DFT results

pre-reaction complex of the gas-phase protolysis Al(C₂H₅)(NH₂)₂ + NH₃ → Al(NH₂)₃ + C₂H₆, spin-zero state | PW6B95-D3(BJ)//ωB97X-D3(BJ) (remark: not checked against measurements) | ΔH_298 with respect to the isolated reactants: -75.2 kJ mol⁻¹